First-principles data

Calculations on BaN2 (0 0 1) (space group #15) (a half-occupied layer of N termination above a half-occupied layer of N and Ba) with r2SCAN meta-GGA yield an electron work function of 2.82 eV.
With r2SCAN meta-GGA, we obtain for the (0001) surface of Y5Pt3 (space group P63/mcm) (ending in half a plane of Y over Y3Pt3) an electron work function of 2.89 eV.